Simulation summary

Within PET-OMAD-S (machine-learned potential), Si2GeSn in Cm (ε = -1.5% along [010], all other strain components zero) is found to have a lowest optical phonon frequency at Γ (imaginary shown as negative) of 36.03 cm-1.